Calculated properties

r2SCAN+SOC gives rhombohedral CdMgSeTe (R3m, No. 160) (remark: doubtful: it includes the strain energy of another functional's geometry) an E_form of -0.9 eV per atom.